First-principles data

PBEsol predicts that the (11-20) surface of GaAlBi2 (P3m1) (4.5 Å film) has a nearest-neighbor distance averaged over all atoms of 2.704 Å, a vertical distance between the film's topmost and bottommost nuclei of 2.886 Å and a closest atom–atom distance of 2.693 Å.

PBE predicts that the (010) surface of TiSi (Cmmm) (14.6 Å film) has a nearest-neighbor distance averaged over all atoms of 2.642 Å, a vertical distance between the film's topmost and bottommost nuclei of 12.62 Å and a closest atom–atom distance of 2.641 Å.

PBEsol gives a (11-20) film of CdSiP2 (about 8 Å thick (on the ordered crystal's own axes), with Sb for the outermost P) a nearest-neighbor distance averaged over all atoms of 2.325 Å, a vertical distance between the top and bottom atoms of 7.943 Å and a substituent–host nearest-neighbor distance in the film of 2.479 Å.

PBEsol predicts that a (112̄0) slab of ZnSiP₂ (zinc silicon phosphide) (P3m1) (t_film = 5.6 Å) has a nearest-neighbor distance averaged over all atoms of 2.229 Å, a vertical distance between the film's topmost and bottommost nuclei of 4.317 Å and a closest atom–atom distance of 2.142 Å.

PBEsol gives a (110) film of W-Mo compound WMo₂ (thickness ≈ 9 Å, Ta substituted for the outermost Mo) a nearest-neighbor distance averaged over all atoms of 2.677 Å, a vertical distance between the top and bottom atoms of 6.730 Å and a substituent–host nearest-neighbor distance in the film of 2.702 Å.

PBEsol gives a (112̄0) slab of Hf-Ti compound HfTi₂ (P6̄m2) (t_film = 9.3 Å) a nearest-neighbor distance averaged over all atoms of 2.738 Å, a vertical distance between the film's topmost and bottommost nuclei of 7.237 Å and a closest atom–atom distance of 2.668 Å.

PBEsol predicts that the (010) surface of Cd3HgZnTe5 (Cm) (4.5 Å film) has a nearest-neighbor distance averaged over all atoms of 2.673 Å, a vertical distance between the film's topmost and bottommost nuclei of 2.971 Å and a closest atom–atom distance of 2.552 Å.

PBE gives a (010) slab of InGa₂Al₂As₅ (indium gallium aluminum arsenide) (Cm) (t_film = 8.2 Å) a nearest-neighbor distance averaged over all atoms of 2.488 Å, a vertical distance between the film's topmost and bottommost nuclei of 6.931 Å and a closest atom–atom distance of 2.452 Å.

PBE+D3(BJ) predicts that a sheet of Zr₃TaTe₈ (zirconium tantalum telluride) (P2/m) (2L) has a nearest-neighbor distance averaged over all atoms of 2.846 Å, a vertical distance between the top and bottom atoms of 10.31 Å and a mean interlayer d-spacing of 6.567 Å.

PBE predicts that a (110) slab of NbN (niobium nitride) (I4₁md) (t_film = 4.1 Å) has a nearest-neighbor distance averaged over all atoms of 2.089 Å, a vertical distance between the film's topmost and bottommost nuclei of 2.879 Å and a closest atom–atom distance of 2.056 Å.

PBE gives the (110) surface of L10 FePd (P4/mmm) (3.8 Å film) a nearest-neighbor distance averaged over all atoms of 2.541 Å, a vertical distance between the film's topmost and bottommost nuclei of 1.954 Å and a closest atom–atom distance of 2.493 Å.

PBE gives a (112̄0) slab of Ti₂C (dititanium carbide) (R3̄m) (t_film = 6.2 Å) a nearest-neighbor distance averaged over all atoms of 2.051 Å, a vertical distance between the film's topmost and bottommost nuclei of 4.591 Å and a closest atom–atom distance of 2.008 Å.

PBE gives a (110) slab of ZrTaC₂ (zirconium tantalum carbide) (P4/mmm) (t_film = 6.9 Å) a nearest-neighbor distance averaged over all atoms of 2.234 Å, a vertical distance between the film's topmost and bottommost nuclei of 4.668 Å and a closest atom–atom distance of 2.100 Å.

PBE gives a (001) slab of NiAl (nickel monoaluminide) (P2₁3) (t_film = 6.9 Å) a nearest-neighbor distance averaged over all atoms of 2.401 Å, a vertical distance between the film's topmost and bottommost nuclei of 5.362 Å and a closest atom–atom distance of 2.371 Å.

PBE predicts that the (0001) surface of β-Ge3N4 (P63/m) (7.8 Å film) has a nearest-neighbor distance averaged over all atoms of 1.825 Å, a vertical distance between the film's topmost and bottommost nuclei of 6.945 Å and a closest atom–atom distance of 1.757 Å.

LDA gives the (110) surface of L10 NiCu (P4/mmm) (13.8 Å film) a nearest-neighbor distance averaged over all atoms of 2.415 Å, a vertical distance between the film's topmost and bottommost nuclei of 12.05 Å and a closest atom–atom distance of 2.375 Å.